Simulation summary

orthorhombic Al3CuCoRh(010) (Amm2, #38), d_slab = 10.4 Å; rev-vdW-DF2; work function: 4.92 eV
Sc6RuP2 (P-62m), (10-10) surface, 6.2 Å film; r2SCAN+rVV10+SOC; work function: 3.10 eV
tetragonal CoRu3V4(110) (P4/mmm, #123), d_slab = 6.3 Å; GGA-PBEsol; work function: 4.75 eV
tetragonal ZnMoNbTi(110) (P4mm, #99), d_slab = 4.6 Å; GGA-PBEsol; work function: 4.52 eV